DFT results

| Compound | Symmetry | System | Method | Result |
|---|---|---|---|---|
| ordered Ba0.5Sr0.5Zn | R3m, no. 160 | point defect v_Ba^{0}, simulation box of 28 atoms | DFT-r2SCAN | density of states N(E) averaged over approximately EF ± 0.4 eV 0.880 states/eV per atom |
| intermetallic LaLuNi2Sn | Cmmm, no. 65 | - | PET-OMat-S (machine-learned potential) | bulk elastic modulus 79 GPa |
| intermetallic Pd7Cu4Ga (10-10) surface | P-3m1, no. 164 | thickness t = 3.7 Å | r2SCAN+rVV10 | density of states N(E) averaged over approximately EF ± 0.2 eV 0.556 states/eV per atom |
| copper germanium telluride (Cu2GeTe3) | Cm, no. 8 | point defect Si_Te (next to 2 Cu and 2 Ge), substituted fraction x = 1/15 | DFT-HSE06 | density of states N(E) averaged over approximately EF ± 0.4 eV 0.186 states/eV per atom |
| intermetallic SrAg2GaSn | Imm2, no. 44 | point defect Ag_Ga^{0}, simulation box of 25 atoms | DFT-r2SCAN | mean radial shift ⟨Δr⟩ of the defect's first neighbours (negative if inward) 0.102 angstrom; largest displacement of a host atom 0.176 angstrom |
| Si5C | Cm | Sb substituting for Si (site 3 of 10), 1 in 30 | DFT-r2SCAN | a-axis lattice constant 11.87 angstrom; b lattice parameter 3.614 angstrom; length of lattice vector c 10.22 angstrom; average distance from the dopant site to its 2 nearest neighbors 2.242 angstrom; relative change in mean atomic volume 1.878 % |
| Al4AsPSb2 | P2/m, no. 10 | - | PET-MAD-S 1.6 (machine-learned potential) | alloy formation enthalpy from the R-3m parent compounds Al2AsSb and Al2PSb 5.180 meV/atom |
| HfTaVC2 | R3m | (11-20) surface, 7.8 Å film | DFT-PBEsol | surface energy γ 3.33 J/m2 |